W3AlC2 (P63/mmc), +2.25% biaxial strain in the (0001) plane by LDA -> atomic volume 12.4 Å³ per atom
LaYSc2O6 (P-3m1) by MACE-MPA-0+D3(BJ) (machine-learned potential) -> atomic volume 14.3 Å³ per atom
Ti3SiO8 (C2/m) by rigid-ion Morse (force field) -> atomic volume 9.9 Å³ per atom
ScBi2FeO6 (R3), at 20 GPa by PBEsol -> atomic volume 10.7 Å³ per atom